Crystal; Space group; Case; Theory; Remark; Isotropic part of the ²⁹Si hyperfine tensor [MHz]; Silicon-29 dipolar hyperfine coupling constant (A∥ − A_iso)/2 [MHz]
4H-carborundum; -; interstitial Si, 4H polytype, charge -1, spin 1/2, about C1 symmetry, nucleus: Si with 4 C at 1.79 to 1.89 Å, 2.82 Å from the atom with the most spin; DD-PBE0 on HSE06 geometries; "this charge is never the stable one; the isotropic part lacks core polarization"; -18.2; -1.91
diamond cubic Si; Fd-3m; Ni on Si's site, charge +1, spin 1/2, about C3v symmetry, nucleus: Si with 1 Ni at 2.29 Å and 3 Si at 2.35 to 2.39 Å, 2.29 Å from the atom with the most spin, mean of 3 alike; r2SCAN on HSE06 geometries; "sensitive to the k-mesh; rough, as it's sensitive to the k-mesh; the isotropic part lacks core polarization"; -7.90; -3.16
beta-trisilicon tetranitride; P6_3/m; As at the N position, charge -3, spin 1/2, on the N site with 3 Si at a mean 1.74 Å, about C1 symmetry, nucleus: Si with 4 N at 1.71 to 1.75 Å, 3.44 Å from the atom with the most spin; r2SCAN on HSE06 geometries; "this charge is never the stable one; the isotropic part lacks core polarization"; -13.5; -1.25
quartz (silicon(IV) oxide); P3_221; B at the Si position complexed with C at the O position, charge -1, spin 1, about C1 symmetry, nucleus: Si with 3 O at 1.63 to 1.64 Å and 1 C at 1.78 Å, 1.78 Å from the atom with the most spin; DFT-HSE06; the isotropic part lacks core polarization; 28.1; 2.75
disilicon dinitride oxide (Si2N2O); Cmc2_1; Al at the Si position complexed with a N vacancy, charge -1, spin 1/2, about C1 symmetry, nucleus: Si with 1 O at 1.65 Å and 2 N at 1.74 to 1.76 Å, with the most spin; DD-PBE0 on HSE06 geometries; the isotropic part lacks core polarization; -724; -37.9